{"formula": "YCrTeO6", "sg": "P-31c", "xc": "r2SCAN+U", "rate of change of the top mode's frequency with pressure [cm-1/GPa]": 4.7, "Grüneisen parameter γi of the highest-wavenumber mode": 1.00, "lowest mode gamma of vibrations at 50 cm-1 or higher": -0.62, "bulk modulus B [GPa]": 157}
{"formula": "BaYCuSe3", "sg": "Cmcm", "xc": "r2SCAN+rVV10", "rate of change of the top mode's frequency with pressure [cm-1/GPa]": 4.7, "Grüneisen parameter γi of the highest-wavenumber mode": 1.18, "lowest mode gamma of vibrations at 50 cm-1 or higher": 0.8, "bulk modulus B [GPa]": 53}
{"formula": "AgAlGeO4", "sg": "I-4", "xc": "r2SCAN", "rate of change of the top mode's frequency with pressure [cm-1/GPa]": 3.0, "Grüneisen parameter γi of the highest-wavenumber mode": 0.27, "lowest mode gamma of vibrations at 50 cm-1 or higher": -0.59, "bulk modulus B [GPa]": 79}
{"formula": "Ti5GaSb2", "sg": "I4/mcm", "xc": "r2SCAN", "rate of change of the top mode's frequency with pressure [cm-1/GPa]": 3.9, "Grüneisen parameter γi of the highest-wavenumber mode": 1.44, "lowest mode gamma of vibrations at 50 cm-1 or higher": 1.0, "bulk modulus B [GPa]": 126}
{"formula": "Sr2Rh5B4", "sg": "Fmmm", "xc": "r2SCAN", "rate of change of the top mode's frequency with pressure [cm-1/GPa]": 6.4, "Grüneisen parameter γi of the highest-wavenumber mode": 1.53, "lowest mode gamma of vibrations at 50 cm-1 or higher": 0.8, "bulk modulus B [GPa]": 159}
{"formula": "3R-calcium digermanide", "xc": "r2SCAN", "rate of change of the top mode's frequency with pressure [cm-1/GPa]": 3.3, "Grüneisen parameter γi of the highest-wavenumber mode": 0.80, "lowest mode gamma of vibrations at 50 cm-1 or higher": 0.8, "bulk modulus B [GPa]": 57}
{"formula": "Sc3MgN", "sg": "Pm-3m", "xc": "r2SCAN", "rate of change of the top mode's frequency with pressure [cm-1/GPa]": 8.4, "Grüneisen parameter γi of the highest-wavenumber mode": 2.07, "lowest mode gamma of vibrations at 50 cm-1 or higher": 0.35, "bulk modulus B [GPa]": 97}
{"formula": "LiHoGe", "sg": "P-62m", "xc": "r2SCAN", "rate of change of the top mode's frequency with pressure [cm-1/GPa]": 9.4, "Grüneisen parameter γi of the highest-wavenumber mode": 1.54, "lowest mode gamma of vibrations at 50 cm-1 or higher": 0.8, "bulk modulus B [GPa]": 65}